| formula | system | functional | remark | shortest adsorbate–surface Ga–O distance [Å] | maximum change in Ga–C bond length upon adsorption [Å] |
|---|---|---|---|---|---|
| GaEt3 adsorbed on aminated monoclinic HfO2(001), with 3.8 bridging NH2 and 3.8 bridging OH per nm² | molecularly adsorbed at 0.95 per nm² | r2SCAN+rVV10 | the surface is metastable, as it has a lower form | 2.12 | 0.047 |